We ran r2SCAN+rVV10 on the reaction Hf-N + HF → Hf-F + H-N of one molecule with one Hf-N bond in a-Hf₂Si₂O₅N₂ (at one 2.33 Å bond picked for a low transition state, with the attacked Hf bonded to 3 N and 2 O, and the leaving N to 2 Si and 2 Hf at angles of 85°, 87° and 141° to the bond, before the molecule comes) (remark: a learned potential made the glass) and found that its atoms-in-molecules (AIM) charge on the Hf undergoing attack is 2.46 e and its net atomic charge of the leaving N from Bader analysis is -2.18 e.
When a C atom (in CH3O2S; bonded to 3 H and S) of reacted MeSO3H (split into CH3O2S (on Ru) and OH (on Ru)) on clean Ru(0001) (coverage 0.99 per nm²) is calculated with RPBE ΔSCF on r2SCAN+rVV10 geometries (remark: not checked against measurements; other products may be lower), the core-level C 1s binding-energy shift (relative to C bonded to 3 H and S in gaseous MeSO3H, after adding the adsorbate-free surface's work function) is -1.95 eV.
We ran transition-state theory on rev-vdW-DF2//r2SCAN+rVV10 on the reaction HfCl4 → HfCl3* + Cl* at a full inhibitor layer of pentanenitrile (bound by BuCN → C5H8N* + ½ H2; 2.7 per nm²) on clean W(110) (1.48 nm² cell, gas at 10 Pa) (remark: not checked against measurements; from a constrained structure, not a true saddle; the product can fall back, so it assumes a further step that takes 1 s; the top may be a constrained point on the way into the layer; with estimated vibrations) and found that its lg(r_net / s⁻¹) per site, competing pathways excluded, T = 150 °C is -5.8, its lg(r_net / s⁻¹) per site, competing pathways excluded, T = 250 °C is -7.4 and its lg(r_net / s⁻¹) per site, competing pathways excluded, T = 350 °C is -8.4.
When N on C's site next to a vacancy of C in 3C-SiC [F-43m] (in its lowest form at each charge) is calculated with r²SCAN (remark: one charge would lose its carrier to a band; not checked against measurements), the transition level ε(0/-) measured from the VBM is 1.78 eV, the pressure coefficient of the (0/-1) transition level relative to the valence band maximum is 7 meV/GPa and the pressure coefficient of the (0/-1) transition level relative to the conduction band, as depth below the CBM is -10 meV/GPa.
We ran rev-vdW-DF2 on arsenic replacing one titanium atom 4.6 Å below the C54 TiSi₂(131) surface terminated by silicon and titanium (axes a < b < c) and found that its Δz of As from the topmost clean-surface atoms (positive outward) is -4.39 Å, its off-centre displacement of the arsenic atom is 0.55 Å, its nearest-neighbor As–Si distance is 2.39 Å, its nearest-neighbor As–Ti distance is 2.90 Å, its Bader charge on As is -0.56 e and its greatest distance moved by a host atom is 0.32 Å.
When the formation of [GeCl₃(OH)₃]²⁻ and H⁺ from [GeCl₃(OH)₂]⁻ and H₂O in water is calculated with r2SCAN-D4/SMD//B3LYP-D4 with no outer waters and a literature proton hydration energy (remark: the same calculation in ωB97M-V/SMD missed its lab check; the method's mean absolute error on like measurements is 4.0 log units), the acid ionization constant (pK_a) at 25 °C is 12.1.
We ran non-spin-polarized r2SCAN+rVV10//rev-vdW-DF2 on CHOH* → CH* + OH* on Rh(211) (remark: the same calculation in rev-vdW-DF2 missed its lab check; these minima needn't be the lowest) and found that its E_a (forward, from the last local minimum before the TS) is 0.272 eV and its reverse reaction barrier, E_b,rev, from the minimum reached by downhill relaxation from the TS to the product side is 1.668 eV.
We ran r²SCAN on vacancy-compensated Gd-doped Pca2₁ Hf₀.₅Zr₀.₅O₂, Gd on 6.25% of cation sites and vacancies on 1.56% of O sites ((001) film at -2% biaxial strain, one quasi-random Hf15Zr15Gd2O63 cell, uniform polarization reversal through the tetragonal structure) (remark: the same calculation in r2SCAN+rVV10 missed its lab check; real films switch at far lower fields) and found that its theoretical intrinsic coercivity from the steepest slope of the polarization-reversal path, forward is 10.8 MV/cm and its intrinsic switching field from the maximum slope of the energy path, backward is 6.5 MV/cm.
We ran HSE06 on Tc at the Al position (TcAl) in aluminum nitride (in its lowest form at each charge) (remark: not checked against measurements) and found that its lowest principal elastic dipole moment at charge +1 and E_F = E_v (positive sign: defect expands the lattice) is 3.3 eV, its middle principal elastic dipole moment at charge +1, Fermi level at VBM (sign convention: positive expands the crystal) is 4.9 eV and its maximum eigenvalue of the elastic dipole tensor P_ij for q = +1 and E_F = E_VBM (positive = expansive) is 6.5 eV.
We ran a collision-limit estimate on r2SCAN-D4//PBE0-D3(BJ) with Lindemann falloff on the gas-phase reaction Ru(CH3)Cp(CO)2 → Ru(CH3)(CO)2 + Cp (remark: not checked against measurements) and found that its log10 of the upper limit to the rate constant in s⁻¹ at 300 °C in 100 Pa of N₂ is -15.0.
When interstitial O (Oᵢ) in IGZO [P2/m, no. 10] (Ga and Zn ordered in rows, charge +1, spin 1/2, about Cs symmetry, nucleus: In with 6 O at 2.14 to 2.26 Å, 5.71 Å from the atom with the most spin, mean of 2 alike) is calculated with PBEsol on HSE06 geometries (remark: the state is in doubt; the isotropic part lacks core polarization), the indium-115 isotropic HFC constant is -15.3 MHz and the ¹¹⁵In dipolar hyperfine coupling T (A∥ = A_iso + 2T) is 0.99 MHz.
When a single Mo atom adsorbed on the Cu(100) surface at 1/4 ML Cl coverage is calculated with r2SCAN+rVV10 (remark: the added element's arrangement is assumed), the d(ad–Cl), shortest, most stable site is 2.45 Å, the h_ad at the global-minimum site (zero at the clean surface's outermost atom) is 0.49 Å, the QTAIM (Bader) charge at the minimum-energy site is 1.25 e and the adatom spin moment magnitude (Hirshfeld) at the preferred adsorption site is 2.65 μ_B.
When a surface Hf atom (bonded to 6 O, and to N of the adsorbate; 1.5 Å below the adsorbate-free surface's top heavy atom) beside intact adsorbed HfCp(NMe2)3 on hydroxylated monoclinic HfO₂ (1̄11) facet with 2.3 terminal OH and 2.3 μ-OH groups per nm² (coverage 0.76 per nm²) is calculated with r2SCAN ΔSCF on r2SCAN+rVV10 geometries (remark: its lab check passed, but had no case like this; less sure for a transition metal in a compound), the ΔBE(Hf 4f7/2) vs. the substrate peak is 0.13 eV, the initial-state part of BE(Hf 4f7/2) − BE(substrate Hf 4f7/2) is 0.14 eV and the final-state term of ΔE_B(Hf 4f7/2) relative to the substrate peak is -0.01 eV.
When the Fe interstitial (Feᵢ) in alpha-alumina [R3̄c, no. 167] (charge 0, spin 1, about S6 symmetry, nucleus: O with 4 Al at 1.85 to 2.05 Å and 1 Fe at 2.13 Å, 2.13 Å from the atom with the most spin, mean of 6 alike) is calculated with HSE06 (remark: the sign means little, as η is near 1), the eQV_zz/h at the ¹⁷O nucleus is 1.39 MHz and the asymmetry parameter η is 0.91.
We ran HSE06 on r2SCAN geometries on an O atom (bonded to 3 In and 1 Zn; 2.83 Å from the defect) at an O vacancy holding one H (charge +1; as H on metal; the missing O was bonded to 2 In, 1 Ga and 1 Zn; nearest metals In at 2.0 Å, In at 2.2 Å, Zn at 2.5 Å, Ga at 2.8 Å and Zn at 3.6 Å) in a-In–Ga–Zn–O with cation ratio In:Ga:Zn = 5:1:3 (remark: such values missed their lab check; a learned potential made the glass; the structure isn't a minimum in HSE06) and found that its ¹⁷O quadrupolar coupling constant C_Q is 1.91 MHz.
We ran r2SCAN + transition-state theory with a kT/h prefactor on an N vacancy in the near-interface region of SiO₂ on polar-face GaN (3.9 Å into the GaN from interface 1, the Ga face, (0001), of GaN against SiO2, total charge +2, reaction: H in the N vacancy → the vacancy + H on a nearby anion) (remark: one path at one site in one model; not checked against measurements) and found that its decadic logarithm of the forward rate constant in 1/s, corrected for zero-point energy, at 125 °C is -14.8, its decadic logarithm of the forward rate constant in 1/s, corrected for zero-point energy, at 400 °C is -3.2, its log10(k_rev/s⁻¹) with zero-point energy correction at 125 °C is -1.2 and its log10(k_rev/s⁻¹) with zero-point energy correction at 400 °C is 4.8.